Simulation summary

Calculations on CH₃N(C)CHCH(O)N(CH₂)CH₃ on Co(0001) with r2SCAN+rVV10//rev-vdW-DF2 (remark: the same calculation in rev-vdW-DF2 missed its lab check) yield a formation energy (against CH4(g), NH3(g), H2O(g) and H2(g)) of 8.15 eV.